{"formula": "Tm2Mo2C3", "sg": "C2/m, #12", "case": "(3 1 -1) surface plane", "xc": "PET-MAD", "adsorption energy of whole CO by a learned potential, which relaxed the structures [eV]": -2.58}